At the rev-vdW-DF2 level, Pd₅Ag₃ (Imm2) shows a DOS near EF (about ±0.2 eV) of 0.898 states/eV per atom. At the PBEsol level, Mg₂SrBaSi₂ (P4mm) (-2.4% uniaxial strain parallel to [100]) shows a DOS near EF (about ±0.2 eV) of 0.105 states/eV per atom, an E_strained − E_unstrained of 3.757 meV per atom and an axial stress under uniaxial loading (tensile positive) of -1.904 GPa. At the vdW-DF-cx level, Mg₄Ca₃Sr (P4/mmm) shows a DOS near EF (about ±0.2 eV) of 0.838 states/eV per atom, a shear modulus (VRH average) of 15.53 GPa, a Hill Young's modulus EH of 38.35 GPa, an elastic stiffness constant C11 of 51.74 GPa, an elastic stiffness constant C12 of 2.06 GPa and an elastic stiffness constant C13 of 18.54 GPa. According to r2SCAN+SOC, palladosilicide (Pd₂Si) has a DOS near EF (about ±0.2 eV) of 0.202 states/eV per atom. At the PBEsol level, Ba2Cu3O5 (Cmmm) shows a DOS near EF (about ±0.2 eV) of 0.334 states/eV per atom. According to PBEsol, Ni2Si (P63/mmc) (on the lattice of Pd2Si) has a DOS near EF (about ±0.2 eV) of 0.767 states/eV per atom and a maximum local spin moment of 0.001 Bohr magnetons. At the optPBE-vdW level, InAuO₂ (P6₃/mmc) (cell parameters taken from AuBiO₂) shows a DOS near EF (about ±0.2 eV) of 0.384 states/eV per atom. At the PBEsol level, Pt₃W (Pm3̄n) shows a DOS near EF (about ±0.2 eV) of 0.317 states/eV per atom. At the AM05 level, HfPd8 (I4/mmm) shows a DOS near EF (about ±0.2 eV) of 0.970 states/eV per atom. According to v2-sregTM, CuAg (P4/mmm) has a DOS near EF (about ±0.2 eV) of 0.282 states/eV per atom. At the r2SCAN level, Cu₃AsS₂Se₂ (Fmm2) shows a DOS near EF (about ±0.2 eV) of 0.168 states/eV per atom. According to WC, Ru₃WTi₂Ta₂ (P4mm) has a DOS near EF (about ±0.2 eV) of 0.485 states/eV per atom. According to r2SCAN-L, NiMnSeS (Pmm2) (+2% uniaxial strain parallel to [010]) has a DOS near EF (about ±0.2 eV) of 0.576 states/eV per atom and a mean Fermi speed of 2.916 10⁵ m/s. According to vdW-DF-C09, FePSe₄ (C2/m) has a DOS near EF (about ±0.2 eV) of 0.434 states/eV per atom, a spin polarization near the Fermi level of -87.59 % and a maximum local spin moment of 1.045 Bohr magnetons. According to optB88-vdW, MoP2 (Cmc21) has a DOS near EF (about ±0.2 eV) of 0.173 states/eV per atom. According to optB88-vdW+U, Cu₄SmLaMg₂ (P6̄m2) (-0.5% uniaxial strain parallel to [0001]) has a DOS near EF (about ±0.2 eV) of 1.347 states/eV per atom, a spin polarization near the Fermi level of 56.34 % and a maximum local spin moment of 5.429 Bohr magnetons. According to r2SCAN+D3(BJ), PtTiTe₄ (P2/m) (P = 1.5 GPa) has a DOS near EF (about ±0.2 eV) of 0.511 states/eV per atom. At the SCAN+rVV10 level, TiOsFeAl (F-43m) shows a DOS near EF (about ±0.2 eV) of 0.697 states/eV per atom, a mean Fermi speed of 2.828 10⁵ m/s, a spin polarization near the Fermi level of -76.62 % and a maximum local spin moment of 1.118 Bohr magnetons. At the LDA level, Ni₇Ta (Fm3̄m) shows a DOS near EF (about ±0.2 eV) of 1.374 states/eV per atom. At the r2SCAN level, Cu₂Ag₂Ni₃ (C2/m) shows a DOS near EF (about ±0.2 eV) of 0.761 states/eV per atom, a spin polarization near the Fermi level of -53.11 % and a maximum local spin moment of 0.525 Bohr magnetons. At the vdW-DF-cx level, PdAl2F5 (P4/mmm) (on the lattice of PdTl2F5) shows a DOS near EF (about ±0.2 eV) of 0.070 states/eV per atom. At the LDA level, AuIr₃ (R3̄m) shows a DOS near EF (about ±0.2 eV) of 0.933 states/eV per atom and a mean Fermi speed of 5.179 10⁵ m/s. At the PBEsol level, RhLi₂Cs₂O₄ (Immm) ((001) biaxial strain, ε∥ = +3%, ε⊥ = 0) shows a DOS near EF (about ±0.2 eV) of 0.376 states/eV per atom, a spin polarization near the Fermi level of -90.22 %, a maximum local spin moment of 0.539 Bohr magnetons, an E_strained − E_unstrained of 11.37 meV per atom and a direction-averaged in-plane stress σip (positive for tension) of 4.015 GPa. At the LDA level, Cu₅Ni (Cmmm) (P = 10 GPa) shows a DOS near EF (about ±0.2 eV) of 0.360 states/eV per atom. At the LDA level, BiSnCaBaO₆ (F4̄3m) shows a DOS near EF (about ±0.2 eV) of 0.107 states/eV per atom. According to HSE06, MoTa₅ (Cmmm) has a DOS near EF (about ±0.2 eV) of 0.822 states/eV per atom. According to PBEsol, AlPd₇ (I4/mmm) has a DOS near EF (about ±0.2 eV) of 1.109 states/eV per atom. According to r2SCAN, Hg₄PbS₃Se₂ (C2/m) has a DOS near EF (about ±0.2 eV) of 0.105 states/eV per atom. According to PBEsol, Zn₄Pd (Immm) has a DOS near EF (about ±0.2 eV) of 0.279 states/eV per atom. According to r2SCAN+D3(BJ), BiIn (P4/nmm) ((100) biaxial strain, ε∥ = -3.6%, ε⊥ = 0) (remark: doubtful) has a DOS near EF (about ±0.2 eV) of 0.214 states/eV per atom and a mean Fermi speed of 6.799 10⁵ m/s. According to LDA, Zr₂In₂Se₃S₃ (Pm) has a DOS near EF (about ±0.2 eV) of 0.561 states/eV per atom. At the mBEEF level, cubic Al₃Ti (-3% uniaxial strain parallel to [110]) shows a DOS near EF (about ±0.2 eV) of 0.537 states/eV per atom, a mean Fermi speed of 5.317 10⁵ m/s, an E_strained − E_unstrained of 10.76 meV per atom and an axial stress under uniaxial loading (tensile positive) of -6.598 GPa.